DFT results

HSE06 run on oxygen vacancy near the a-Y2O3/a-SiO2 interface, within a-SiO2, 4.3 Å beyond interface 1, first shell of 2 Si (remark: one site in one model; a metastable level; this method missed its lab check) finished: (+1/0) charge transition level above the VBM of amorphous Y2O3 = 0.50 eV, EC − Et (+1/0, a-Y2O3) = 4.65 eV, (+1/0) charge transition level above the VBM of amorphous SiO2 = 1.92 eV, EC − Et (+1/0, a-SiO2) = 5.55 eV